DFT results

formula & space group & system & method & remark & result \\
\hline
monoclinic NbMo3As6 & Cm, #8 & neutral boron interstitial defect (B_i), 30 atoms per supercell, pure elements as reference & PBEsol & - & defect formation enthalpy ΔHf 0.3 eV \\
cubic ZrAu2Ga & Fm-3m, #225 & (110) facet, 4.6 Å thin film & r²SCAN+rVV10+SOC & - & calculated bandgap 0.0 eV \\
tetragonal BaZn2Si2 & I4/mmm, #139 & - & r²SCAN+SOC & - & calculated bandgap 0.0 eV \\
monoclinic BaRu2O8 & C2/m, #12 & - & PBEsol & - & net magnetic moment μ 0.2 μ_B/atom \\
TiGeO4 & Cmmm & Ga substituting for Ge, 1 in 4 & HSE06 & doubtful: it includes the strain energy of another functional's geometry & energy of substitution 2.0 eV \\
Mg3RhPt2 & P-3m1 & (10-10) surface, 7.6 Å film & r²SCAN+SOC & doubtful: it includes the strain energy of another functional's geometry & γ_surf 1.9 J m-2 \\
Hg10SSeTe8 & P1 & Bi substituting for Te (site 7 of 8), 1 in 16 & AM05 & doubtful: the moment doesn't fit the electron count, so bands are partly filled on this k-mesh & calculated occupied-unoccupied gap 0.000 eV \\
orthorhombic Ta3Nb3W4Mo4 & Cmmm, #65 & - & HISS & doubtful: it includes the strain energy of another functional's geometry & energy of mixing ΔE_mix (reference states: Ta3W2Mo2 and Nb3W2Mo2, both in space group Fmmm) 0.083 meV atom⁻¹ \\
trigonal TiMo3Se2Te6 & P3m1, #156 & phosphorus substituting for tellurium (PTe) (site 1 of 6), 1-in-18 replacement & rVV10 & - & N(E) within ~0.4 eV of EF 0.409 states/eV per atom \\
tetragonal Ta8VCrC8 & P4/m, #83 & - & PBEsol & - & V/N 12 Å³/atom \\
Ga2Al2P3As & Cmm2 & neutral Al-on-As antisite, 32-atom cell & MS-PBEl & - & calculated occupied-unoccupied gap 0.000 eV \\
tetragonal CoPd3 & I4/mmm, #139 & (100) facet, 7.6 Å thin film & WC & - & calculated bandgap 0.0 eV \\
tetragonal IrCoNi4Al6 & I4mm, #107 & neutral antisite nickel on the aluminum sublattice (NiAl) (next to 6 Al, 2 Co, 2 Ir and 4 Ni), 24-atom host supercell & HISS & - & N(E) within ~0.4 eV of EF 0.335 states/eV per atom \\
orthorhombic Mg4HgSeTe4 & Imm2, #44 & - & PBEsol & - & elastic-constant Debye temperature TD 172.3 K; directionally averaged hole effective mass (harmonic mean) 0.339 m_e \\
Al3GaS2Se4 & P1 & - & r2SCAN & - & polycrystalline transverse sound velocity 2.482 km s⁻¹; elastic-constant Debye temperature TD 282.4 K \\
Cu2SnS3 & Imm2 & (010) surface, 5.7 Å film & HSE06 & - & calculated smallest direct gap 1.503 eV \\